{"formula": "Hf₀.₅Zr₀.₅O₂:Na (6.25 cat%) in the monoclinic P21/c phase with compensating V_O on 4.69% of sites", "case": "zero external stress, random alloy modelled by one Hf₁₅Zr₁₅Na₂O₆₁ SQS", "xc": "r2SCAN+rVV10", "density [g/cm³]": 7.543, "effective polar phonon frequency [cm-1]": 344}
{"formula": "tetragonal (P42/nmc) HfO₂ doped with Mg on 3.12% of the cation sites, with compensating vacancies on 1.56% and uncompensated vacancies on 1.56% of the O sites", "case": "zero external stress, random alloy modelled by one Hf₃₁MgO₆₂ SQS", "xc": "r2SCAN+rVV10", "remark": "the tetragonal cell is distorted, and is tetragonal only on average", "density [g/cm³]": 10.342}
{"formula": "solid Tb(C5H4SiMe3)3 (C5H4SiMe3 has SMILES C[Si](C)(C)c1cc[cH-]c1)", "case": "molecular crystal, space group Pbca, Z = 8", "xc": "rev-vdW-DF2", "density [g/cm³]": 1.473, "shortest lattice constant [Å]": 8.158, "middle lattice constant [Å]": 21.976, "longest lattice constant [Å]": 28.708}
{"formula": "solid Lu(C5H4SiMe3)3 (C5H4SiMe3 has SMILES C[Si](C)(C)c1cc[cH-]c1)", "case": "molecular crystal, space group Pbca, 8 formula units per primitive cell", "xc": "rev-vdW-DF2", "density [g/cm³]": 1.533, "shortest lattice constant [Å]": 8.082, "middle lattice constant [Å]": 22.053, "longest lattice constant [Å]": 28.533}
{"formula": "cubic tungsten", "sg": "#229", "case": "Mo randomly substituted for W, N_defects/N_sites = 6.0/100", "xc": "GGA-PBEsol", "density [g/cm³]": 19.1, "volume change from the perfect crystal with as many sites (uncertain by 0.5 points or more) [%]": -0.2}
{"formula": "solid Mg4(OiPr)4(Me)4", "case": "2 formula units per primitive cell of the P2/c molecular crystal", "xc": "rev-vdW-DF2", "density [g/cm³]": 1.086, "lattice constant along the unique axis [Å]": 9.473}
{"formula": "solid Cr(C10H16Si)(CO)3 (C10H16Si has SMILES Cc1ccc([Si](C)(C)C)cc1)", "case": "molecular crystal, space group P21/c, 4 formula units per primitive cell", "xc": "rev-vdW-DF2", "density [g/cm³]": 1.447, "lattice constant along the unique axis [Å]": 17.540}
{"formula": "solid Zn3(C5H12N3)3(Et)3 (C5H12N3 has SMILES CN(C)C(=[N-])N(C)C)", "case": "2 formula units per primitive cell of the P1̄ molecular crystal", "xc": "rev-vdW-DF2", "density [g/cm³]": 1.420}
{"formula": "cubic Zr₃Al", "sg": "#221", "case": "chemical (antisite) disorder, long-range atomic order 0.74, ordered limit 1, random limit 0", "xc": "GGA-PBEsol", "density [g/cm³]": 6.10, "volume change from the perfect crystal with as many sites (uncertain by 0.5 points or more) [%]": 0.9}
{"formula": "scandium and tungsten co-doped tetragonal-phase ZrO₂ (P42/nmc), at 12.5% and 6.25% of cation sites, respectively", "case": "zero external stress, random alloy modelled by one Zr₂₆Sc₄W₂O₆₄ SQS", "xc": "r2SCAN+rVV10", "density [g/cm³]": 6.104, "effective polar phonon frequency [cm-1]": 228}
{"formula": "orthorhombic nickel monosilicide", "sg": "#62", "case": "Sn randomly substituted for Si, 12% of Si sites, equivalent to 6.2 per 100 total lattice sites", "xc": "GGA-PBEsol", "density [g/cm³]": 6.58, "volume change from the perfect crystal with as many sites (uncertain by 0.5 points or more) [%]": 4.7}
{"formula": "cubic iridium", "sg": "#225", "case": "Br randomly substituted for Ir, N_defects/N_sites = 2.9/100", "xc": "GGA-PBEsol", "density [g/cm³]": 22.1, "volume change from the perfect crystal with as many sites (uncertain by 0.5 points or more) [%]": 0.9}
{"formula": "Pca2₁ Hf₀.₂₅Zr₀.₇₅O₂ with 12.5% La on cation sites, compensated by vacancies on 3.12% of O sites", "case": "zero external stress, random alloy modelled by one Zr₂₁Hf₇La₄O₆₂ SQS", "xc": "r2SCAN+rVV10", "remark": "the polar phase is strongly distorted", "density [g/cm³]": 6.982, "effective polar phonon frequency [cm-1]": 265}
{"formula": "glassy GeSe", "case": "based on 5 structures with 104 atoms each", "xc": "r2SCAN+rVV10", "remark": "a learned potential made the glass", "density [g/cm³]": 4.74}
{"formula": "magnesium- and molybdenum-codoped wurtzite GaN, with 37.5% and 12.5% of cation sites occupied, respectively", "case": "zero external stress, random alloy modelled by one Ga₂₄Mg₁₈Mo₆N₄₈ SQS", "xc": "r2SCAN+rVV10", "density [g/cm³]": 4.766}
{"formula": "tetragonal copper dialuminide", "sg": "#140", "case": "Hf randomly substituted for Al, 4% of Al sites, equivalent to 2.9 per 100 total lattice sites", "xc": "GGA-PBEsol", "remark": "many defects may have changed form on relaxing", "density [g/cm³]": 4.95, "volume change from the perfect crystal with as many sites (uncertain by 0.5 points or more) [%]": 0.8}